DFT results

Within harmonic transition-state theory on optB88-vdW//rev-vdW-DF2, the reaction cyclo[C(CH3)(NCH3)N(CH3)SiH2]* → SiH2N(C(CH3)(NCH3))(CH3)* on Ni/Si-terminated NiSi(010) (axes b < a < c) (remark: the same calculation in rev-vdW-DF2 missed its lab check on barriers; the barrier may be far too high, as the path may not begin at the reactant's lowest pose; the path may not begin at the reactant's pose) is found to have a log10 of the reverse rate constant in s⁻¹ at 300 °C of 1.7.
Within harmonic transition-state theory on RPBE//rev-vdW-DF2, the reaction O3* → O2* + O* on Ru(10-15) precovered with 8.9 O per nm² (1.35 nm² cell) (remark: the layer rearranges into a higher form than its reference, and a lower one may exist; the search may have missed a lower arrangement of the layer; the barrier may be far too high, as the top wasn't joined to the reactant; no saddle, as the path falls straight to the products) is found to have a 300 °C reverse rate constant per site at unit coverages, log10(k/s⁻¹) of -7.0.